First-principles data

a-InGaZnO₄ (cooling rate 3 K/ps), O atom (bonded to 1 In, 1 Ga and 2 Zn; 2.79 Å from the defect) at interstitial H (charge -1; as H on metal; nearest metals Zn at 1.7 Å, In at 1.8 Å, In at 2.8 Å, Ga at 3.3 Å and Zn at 3.5 Å); r²SCAN (remark: not checked against measurements; a learned potential made the glass; usually not the lowest form at this charge; without the cell's charged background, about 0.2 eV higher per unit of positive charge; with the core hole its sign may differ); initial-state O 1s core-level shift (CLS) from the mean O binding energy in the defect-free film -0.20 eV; initial-state O 1s core-level binding energy shift relative to the same atom in the defect-free structure -0.38 eV
amorphous In-Ga-Zn oxide (In:Ga:Zn = 2:1:1), O atom (bonded to 2 In and 2 Ga; 3.49 Å from the defect) at interstitial H (charge +1; as a hydroxyl; nearest metals Zn at 2.3 Å, Zn at 2.3 Å, In at 2.6 Å, Ga at 2.8 Å and In at 3.0 Å); r²SCAN (remark: not checked against measurements; a learned potential made the glass; without the cell's charged background, about 0.2 eV higher per unit of positive charge; with the core hole its sign may differ); initial-state O 1s core-level shift (CLS) from the mean O binding energy in the defect-free film 0.75 eV; initial-state O 1s core-level binding energy shift relative to the same atom in the defect-free structure -0.08 eV
amorphous indium gallium zinc oxide with an atomic ratio of In:Ga:Zn = 3:1:2, O atom (bonded to 1 In and 3 Zn; 2.54 Å from the defect) at interstitial H (charge -1; as H on metal; nearest metals Zn at 1.6 Å, In at 2.1 Å, Zn at 2.6 Å, Zn at 2.7 Å and Zn at 3.1 Å); r²SCAN (remark: not checked against measurements; a learned potential made the glass; usually not the lowest form at this charge; without the cell's charged background, about 0.2 eV higher per unit of positive charge; with the core hole its sign may differ); initial-state O 1s core-level shift (CLS) from the mean O binding energy in the defect-free film -0.24 eV; initial-state O 1s core-level binding energy shift relative to the same atom in the defect-free structure 0.07 eV
amorphous indium gallium zinc oxide with an atomic ratio of In:Ga:Zn = 3:1:1, O atom (bonded to 2 In and 1 Zn; 3.91 Å from the defect) at an O vacancy holding one H (charge +1; as H on metal; the missing O was bonded to 1 In and 3 Zn; nearest metals Zn at 2.0 Å, Zn at 2.1 Å, Zn at 2.4 Å, In at 2.5 Å and In at 3.0 Å); r²SCAN (remark: not checked against measurements; a learned potential made the glass; without the cell's charged background, about 0.2 eV higher per unit of positive charge; with the core hole its sign may differ); initial-state O 1s core-level shift (CLS) from the mean O binding energy in the defect-free film -0.06 eV; initial-state O 1s core-level binding energy shift relative to the same atom in the defect-free structure 0.06 eV
amorphous indium gallium zinc oxide with an atomic ratio of In:Ga:Zn = 1:3:6, O atom (bonded to 1 In, 1 Ga and 2 Zn; 2.99 Å from the defect) at an O vacancy holding two H (charge +2; as one H on metal and a hydroxyl; the missing O was bonded to 1 In, 1 Ga and 2 Zn; nearest metals Ga at 1.9 Å, Zn at 2.0 Å, Zn at 2.2 Å, In at 3.1 Å and Ga at 3.5 Å); r²SCAN (remark: not checked against measurements; a learned potential made the glass; without the cell's charged background, about 0.2 eV higher per unit of positive charge; with the core hole its sign may differ); initial-state O 1s core-level shift (CLS) from the mean O binding energy in the defect-free film 0.63 eV; initial-state O 1s core-level binding energy shift relative to the same atom in the defect-free structure 0.11 eV
amorphous indium gallium zinc oxide with an atomic ratio of In:Ga:Zn = 1:3:2, O atom (bonded to 2 Ga and 1 Zn; 2.72 Å from the defect) at interstitial H (charge +1; as a hydroxyl; nearest metals Zn at 2.5 Å, In at 2.7 Å, Zn at 2.8 Å, Ga at 3.0 Å and Zn at 3.0 Å); r²SCAN (remark: not checked against measurements; a learned potential made the glass; without the cell's charged background, about 0.2 eV higher per unit of positive charge; with the core hole its sign may differ); initial-state O 1s core-level shift (CLS) from the mean O binding energy in the defect-free film 0.01 eV; initial-state O 1s core-level binding energy shift relative to the same atom in the defect-free structure 0.10 eV